## Ti2Mo5Co (Pmmm, #47), +2% [100] uniaxial strain
HSE results
density of states within about 0.2 eV of the Fermi level: 0.547 states/eV per atom
spin polarisation near the Fermi level: 19.93 %
largest spin moment on one atom: 1.810 μB

## V2MoSeTe5 (Cm, #8)
vdW-DF-cx results
density of states within about 0.2 eV of the Fermi level: 0.691 states/eV per atom
spin polarisation near the Fermi level: -37.77 %
largest spin moment on one atom: 0.778 μB

## CeNi2P2 (I4/mmm)
TM results
density of states within about 0.2 eV of the Fermi level: 0.933 states/eV per atom

## TiTaNiCu2 (P4/nmm, #129)
GGA-PBEsol results
remark: doubtful
density of states within about 0.2 eV of the Fermi level: 0.504 states/eV per atom

## IrCu7 (P-6m2, #187)
r²SCAN results
density of states within about 0.2 eV of the Fermi level: 0.407 states/eV per atom

## TaHg5 (P4/mmm, #123)
PBEsol+SOC results
density of states within about 0.2 eV of the Fermi level: 0.625 states/eV per atom

## CaScSb2 (I4/mmm, #139), +1.2% equibiaxial strain in (001)
r²SCAN results
density of states within about 0.2 eV of the Fermi level: 0.679 states/eV per atom
energy relative to the unstrained cell: 2.195 meV/atom
mean in-plane stress, positive in tension: 1.074 GPa

## Mn3FeB3C (Pm, #6), +2.4% biaxial strain in (001), no Poisson relaxation
HSE results
remark: doubtful: it relaxed to a cell whose proportions differ from the given one's by over 8%
density of states within about 0.2 eV of the Fermi level: 0.224 states/eV per atom
spin polarisation near the Fermi level: -22.23 %
largest spin moment on one atom: 3.545 μB
energy relative to the unstrained cell: 12.95 meV/atom
mean in-plane stress, positive in tension: 8.994 GPa

## AgInPb5 (P4/mmm)
GGA-PBEsol results
density of states within about 0.2 eV of the Fermi level: 0.505 states/eV per atom

## B2 TaRu, under 3 GPa
r2SCAN-L results
density of states within about 0.2 eV of the Fermi level: 1.583 states/eV per atom
mean Fermi velocity: 3.346 10⁵ m/s

## Au5AgP (P4/mmm, #123)
revTPSS results
density of states within about 0.2 eV of the Fermi level: 0.329 states/eV per atom

## Pb4Ge3Sn (Cmm2)
GGA-PBEsol results
density of states within about 0.2 eV of the Fermi level: 0.304 states/eV per atom